First-principles data

formula & system & theory & remark & bond length d(O-C) [angstrom] & d(O–Si_surf) [angstrom] & accepted H-bond length (H···acceptor, O donor) [angstrom] & z − z(top heavy atom of the adsorbate-free surface) [angstrom] \\
\hline
α-cristobalite SiO2(101) with 4.9 Si-CH3 per nm² & O atom (in C5H8O2; bonded to C, and to Si of the surface; accepting an H bond from O) of reacted acetylacetone (enol) (turned into C6H11O2 (with CH3 from the slab, on Si)), coverage 0.61 per nm² & r2SCAN+rVV10 & other products may be lower & 1.48 & 1.64 & 1.94 & -0.5 \\